Simulation summary

At the r²SCAN+rVV10 level, the bilayer of MoSSe (S-Mo-Se from the bottom) over MoSSe (Se-Mo-S from the bottom) at the stacking midway between AbA BcB and AbA CaC (under a vertical pressure of 2 GPa, sites lettered from the bottom, anions in capitals) (remark: not checked against measurements) shows a total energy (enthalpy under pressure) referenced to AbA BcB stacking of 27.50 meV per unit cell and an interlayer distance between facing atomic planes of 2.962 Å.